Computed values

Task: estimate the r²SCAN result for an O vacancy with added 2 H near the interface of amorphous HfO2 on amorphous InGa3Zn2O8 (0.7 Å into the amorphous InGa3Zn2O8 from interface 1) (remark: one site in one model; a metastable level in HSE06; the glass itself may hold the carrier; the passivant doesn't stay bonded at the defect; the same calculation in HSE06 missed its lab check).
Answer: transition level above valence band of amorphous InGa3Zn2O8 (+3/+2) 0.62 eV